At the PBE+rVV10L level, NbSSe (No. 187) (remark: doubtful) shows a density of electronic states g(E) within roughly 0.4 eV on either side of the Fermi level of 0.690 states/eV per atom.
According to r2SCAN, YAgSn (No. 186) has a density of electronic states g(E) within roughly 0.4 eV on either side of the Fermi level of 0.163 states/eV per atom.